First-principles data

MACE-MPA-0 (machine-learned potential) gives Cs substituting for Ba in Ba3Cr2S6 in R-3c (1 in 12) (remark: not the ground state) a ΔE_sub of 2.24 eV.
MS2 gives a B-for-Si substitution (site 3 of 3) in CGe6Si7 in #146 (1 in 14) (remark: doubtful: it includes the strain energy of another functional's geometry) a ΔE_sub of 0.93 eV.
OFR2 predicts that a Nb-for-Zr substitution (4-fold site) in intermetallic Zr5Ni4Al in #83 (1 in 15) (remark: doubtful: it includes the strain energy of another functional's geometry) has a ΔE_sub of 0.67 eV.
PBEsol predicts that an Y-for-Sn substitution in kesterite-type Cu2S4SnZn (1 in 4) has a ΔE_sub of -2.80 eV.